First-principles data

Task: estimate the rev-vdW-DF2 result for CH2N adsorbed on Si-terminated Mo3Si(110) (remark: this method missed its lab check).
Answer: formation energy referenced to gas-phase CH4, NH3 and H2 0.97 eV

Task: estimate the PBE0-D3(BJ) result for gaseous TiI4 (10 Pa mixed with 100 Pa of N2) (remark: not checked against measurements).
Answer: log10 of the equilibrium monomer fraction at 100 °C, per formula unit 0.0, log10 of the equilibrium monomer fraction at 200 °C, per formula unit 0.0, log10 of the equilibrium monomer fraction at 300 °C, per formula unit 0.0 and log10 of the equilibrium monomer fraction at 400 °C, per formula unit 0.0

Task: estimate the transition-state theory on HSE06-D3(BJ)//r²SCAN+rVV10 result for butanethiol adsorbed on amorphous SiO2 with 4.1 OH/nm² (A = 1.45 nm² per cell) (remark: not checked against measurements; one patch of a glass that a learned potential made; the slab has a lower form).
Answer: Arrhenius activation energy for molecular desorption (250 °C) 0.91 eV, log10 of the first-order rate constant for molecular desorption in s⁻¹ at 150 °C 6.5, log10 of the first-order rate constant for molecular desorption in s⁻¹ at 250 °C 8.6, log10 of the first-order rate constant for molecular desorption in s⁻¹ at 350 °C 10.0 and log10 of the first-order rate constant for molecular desorption in s⁻¹ at 450 °C 11.0

Task: estimate the RPBE//r²SCAN+rVV10 result for the reaction SiCl2(g) + H* → SiHCl2* (insertion in a surface bond) at a surface Si atom at a step's edge on H/Si(001)-(2×1) with unrebonded SB-type steps (A = 4.73 nm² per surface cell) (remark: not checked against measurements).
Answer: Ea (relative to the adsorbed state) 0.84 eV, apparent barrier referenced to separated reactants 1.04 eV, reverse activation barrier Ea(rev) 1.72 eV and maximum uphill energy along the reaction pathway, from any state to any later one 1.04 eV

Task: estimate the transition-state theory on optB88-vdW//r²SCAN+rVV10 result for the reaction Hf(NMe2)4 → Hf(NMe2)3* + NMe2* (Hf(NMe2)4 = tetrakis(dimethylamido)hafnium) at a full inhibitor layer of hexanethiol (bound by HexSH → C6H13S* + ½ H2; 6.1 per nm²) on bare copper(111) (at a gas pressure of 10 Pa, in a 1.48 nm² simulation cell) (remark: not checked against measurements; a surface atom is drawn up, over an unknown barrier; from a constrained structure, not a true saddle; its electronic state is in doubt; the final products' energy is unknown; with estimated vibrations).
Answer: common logarithm of the net per-site reaction rate in s⁻¹ at 150 °C, competition from other reactions ignored -41.1, common logarithm of the net per-site reaction rate in s⁻¹ at 250 °C, competition from other reactions ignored -34.3 and common logarithm of the net per-site reaction rate in s⁻¹ at 350 °C, competition from other reactions ignored -29.6

Q: What does LAK ΔSCF on r²SCAN geometries give for an In atom (neighbours O at 2.05, 2.07, 2.17, 2.20 and 2.22 Å; nearest metal Zn at 2.92 Å; 2.39 Å from the defect) at an O vacancy (charge +2; the missing O was bonded to 1 In and 3 Zn; nearest metals Zn at 2.0 Å, Zn at 2.0 Å, Zn at 2.3 Å, In at 2.4 Å and In at 3.3 Å) in a-InGaZnO (In:Ga:Zn = 1:1:2) (remark: not checked against measurements; a learned potential made the glass; includes a lasting rearrangement of the glass; without the cell's charged background, about 0.2 eV higher per unit of positive charge)?
A: The core-electron binding energy shift ΔCEBE of In 3d from the In mean in the defect-free film is 0.43 eV.

Task: estimate the PBE0-D3(BJ)//ωB97X-D3(BJ) result for the dipolar dissociation (DD) channel e⁻ + MoCl(OH) → Cl⁻ + [Mo(OH)]⁺ + e⁻ (gas phase) (remark: not checked against measurements).
Answer: minimum energy thermochemically required for the reaction at 0 K 8.26 eV

Task: estimate the DD-PBE0 result for F_O in amorphous In-Ga-Zn-O (In:Ga:Zn = 3:1:1) (O site with d(O–Ga) = 2.00 Å and d(O–In) = 2.19, 2.32, 2.34 Å in the defect-free cell) (remark: a learned potential made the glass; not checked against measurements; one site in one model).
Answer: energy of the oxygen vacancy filling reaction with half a molecule of F2 (defect charge 0 unfilled and +1 filled, Fermi level at the conduction band minimum, negative if favoured) -5.18 eV and energy of the oxygen vacancy filling reaction with half a molecule of F2 (defect charge +2 unfilled and +1 filled, Fermi level at the conduction band minimum, negative if favoured) -5.09 eV

Task: estimate the DFT (PBEsol) result for wurtzite GaN with Gd on 16.7% of the cation sites ((0001) film at -3% biaxial strain, one quasi-random Ga40Gd8N48 cell) (remark: the same calculation in HSE06 missed its lab check; 4f levels left out).
Answer: calculated energy gap (counting any defect levels) 1.8 eV

Task: estimate the DFT-LDA result for the polar o-phase of HfO2 (Pca2₁) ((001) film, 0% biaxial strain, homogeneous switching via the tetragonal phase) (remark: not checked against measurements).
Answer: energy barrier for polarization reversal 83.2 meV per formula unit and half the switched polarization along c 56.8 μC/cm²

Task: estimate the dielectric-dependent range-separated hybrid r²SCAN result for an adatom of H on free-standing monolayer 1T-ZrS2.
Answer: stable defect charge q (EF = midgap) 1 e, maximum stable defect charge q_max 1 e and lowest stable charge state -1 e

Task: estimate the HSE06 hybrid DFT result for an interstitial Al atom (Al_{i}) in 2H-molybdenum diselenide (Δμi = 0 for all elements, relative to the elemental phases) (remark: a lower state may be missing; not checked against measurements).
Answer: formation energy (EF = Eg/2) 1.84 eV, q minimizing the formation energy E_f(q) at EF = Eg/2 above the VBM 1 e, formation energy at the VBM for charge state +3 0.68 eV, formation energy at the VBM for charge state +2 0.76 eV and formation energy at the VBM for charge state +1 1.14 eV

Task: estimate the HSE06 hybrid DFT result for a P substitutional on Si complexed with a vacancy on the N sublattice (PSi–VN) in beta-silicon nitride (charge -1, spin 1/2, on the N site with 3 Si at a mean 1.74 Å, about C1 symmetry, nucleus: Si with 4 N at 1.72 to 1.74 Å, 5.4 Å from the atom with the most spin) (remark: this charge is never the stable one; the isotropic part lacks core polarization).
Answer: isotropic hyperfine constant a(²⁹Si) -30.4 MHz and silicon-29 dipolar hyperfine coupling constant (A∥ − A_iso)/2 -1.61 MHz

Q: What does LC-ωPBE-D3(BJ)/SMD//B3LYP-D4 give for the aqueous cleavage of the Si-N bond of Si(OH)3-NHSiH3 (a cluster model of silicon nitride) by water (helped by H2SO4) (3 further explicit waters, etchant at 1 mol/L, its parts already together, associative path) (remark: this method missed its lab check; in ωB97M-V/SMD it lies below a neighboring minimum, so is no barrier from that side)?
A: The G(TS1) − G(separated reactants) for Si–O formation at 25 °C is 22.4 kJ mol⁻¹.

Task: estimate the r²SCAN+rVV10 result for the reaction Si-O + HF → Si-F + H-O of one molecule with one Si-O bond in hybrid organosilica glass (SiCOH) with CH2 substituted for one in four bridging oxygens (simulation cell Si32C16O48H32) (attack at the Si of one SiO3C1 unit, 1.63 Å bond picked for low saddle-point energy, leaving O shared by 2 Si with a bridging angle of 138°) (remark: the glass is a bond-switching model).
Answer: ΔE_ZPE (free gas + empty glass → pre-reactive complex) 0.07 eV and ZPE-corrected minus uncorrected reaction energy (both measured from the free gas and the empty glass) 0.11 eV

Task: estimate the r2SCAN meta-GGA result for HfO2 (Pca2₁) doped with Ce at 6.25% of the cation sublattice (Hf30Ce2O64 SQS (one configuration), (111) film strained biaxially by 0%, collective polarization reversal, o-t-o path) (remark: not checked against measurements).
Answer: energy barrier for polarization reversal 72.6 meV per formula unit, reaction energy of polarization switching, E_final − E_initial, without dopant rearrangement 3.2 meV per formula unit and half the switched polarization along c 49.6 μC/cm²

Task: estimate the B2GP-PLYP-D3(BJ)//ωB97X-D3(BJ) result for gaseous Se(NMe2)2 (name: bis(dimethylamido)selenium) (remark: not checked against measurements).
Answer: vertical ionization potential 7.93 eV and ionization energy (adiabatic) 7.19 eV

Task: estimate the r²SCAN+rVV10 result for the reaction O-[C3H9Si]* + MoO2Cl2 → O-MoO2Cl* + [C3H9Si]Cl at a full inhibitor layer of (dimethylamino)trimethylsilane (bound by SiMe3(NMe2) + H* → SiC3H9* + C2H7N; 3.4 per nm²), less one molecule per cell, on amorphous InGaZnO4 with 6.9 OH/nm² (A = 1.16 nm² per cell) (remark: an unconfirmed saddle; one patch of a glass that a learned potential made; other bonds change too; the slab has a lower form).
Answer: Bader net atomic charge of the reacting O at the saddle point -1.34 e, Bader net atomic charge of the reacting Si at the saddle point 2.96 e, Bader net atomic charge of the reacting Mo at the saddle point 2.65 e and Bader net atomic charge of the reacting Cl at the saddle point -0.64 e

Q: What does a collision-limit estimate on ωB97M-V//PBE0-D3(BJ) give for the gas-phase reaction Hf(NMe2)3(OSiH3) → Hf(NMe2)2(OSiH3) + NMe2 (remark: not checked against measurements)?
A: The log10(k∞,max/s⁻¹) at 200 °C is -23.1, the log10(k∞,max/s⁻¹) at 300 °C is -15.5 and the log10(k∞,max/s⁻¹) at 400 °C is -10.2.

Task: estimate the B3LYP-D4/C-PCM with no outer waters result for Cu(NH3)(H2O)4²⁺ (aq) (square pyramidal, doublet).
Answer: Cu–NH3 bond length 1.979 Å, shortest Cu–O(aqua) bond length 2.011 Å and Cu–H2O bond length (max) 2.232 Å

Q: What does harmonic transition-state theory on RPBE//rev-vdW-DF2 give for the elementary step Al(C2H5)2* + RhF6* → Al(C2H5)2F* + RhF5* on Al/Rh-terminated RhAl(110) (remark: only an estimate, as no saddle converged)?
A: The log10 kb (s⁻¹ per site, unit coverages) at 300 °C is -21.8.

Q: What does LAK on r²SCAN geometries give for an O atom (bonded to 1 In, 1 Ga and 2 Zn at 2.01 to 2.26 Å) in a-InGaZnO (In:Ga:Zn = 1:3:6) (sample 2, generated by quenching, no defect introduced) (remark: such values missed their lab check; a learned potential made the glass)?
A: The ¹⁷O C_Q is 2.38 MHz.

Task: estimate the PBEsol + Boltzmann transport result for hcp magnesium.
Answer: ρph along the a axis at 373 K 5.11 uOhm cm, electron-phonon resistivity at 373 K along [001] 4.32 uOhm cm and average electrical resistivity over crystal directions at 373 K, phonon scattering only 4.81 uOhm cm

Task: estimate the r²SCAN+rVV10//rev-vdW-DF2 result for the reaction H2O* + Br* → HBr* + OH* on Mo(110) precovered with 6.2 Br per nm² (1.12 nm² cell) (remark: not checked against measurements).
Answer: reaction energy with each species adsorbed separately 1.16 eV